First-principles data

monoclinic AgAlTe2O8 [C2/m] by r²SCAN => minimum optical phonon frequency ω_min at the Γ point (imaginary modes negative) 58.45 cm^-1
trigonal MgCuInSn [P3m1] by GGA-PBEsol => minimum optical phonon frequency ω_min at the Γ point (imaginary modes negative) 84.38 cm^-1, phonon-limited in-plane resistivity ρab at room temperature 12.87 μΩ·cm, ρc (phonon-limited, 300 K) 14.61 μΩ·cm, electron-phonon coupling parameter 0.385, mean free path of electrons at room temperature 12.21 nm
orthorhombic V5Ge [Cmmm], at 5 GPa by GGA-PBEsol => minimum optical phonon frequency ω_min at the Γ point (imaginary modes negative) 128.6 cm^-1
orthorhombic TiZn5 [Cmmm], in the HfZn5 lattice by r²SCAN => minimum optical phonon frequency ω_min at the Γ point (imaginary modes negative) 97.09 cm^-1
monoclinic ordered Hf0.5Zr0.5GeO4 [Cm] by r²SCAN => minimum optical phonon frequency ω_min at the Γ point (imaginary modes negative) 91.64 cm^-1
orthorhombic Nb3Pb [Cmcm] by r²SCAN => minimum optical phonon frequency ω_min at the Γ point (imaginary modes negative) -131.5 cm^-1
orthorhombic Cs2Pd3Se4 [Fmmm] by HSE => minimum optical phonon frequency ω_min at the Γ point (imaginary modes negative) 40.98 cm^-1
tetragonal RbKTe [P4/nmm] by PBEsol+D3 => minimum optical phonon frequency ω_min at the Γ point (imaginary modes negative) 42.15 cm^-1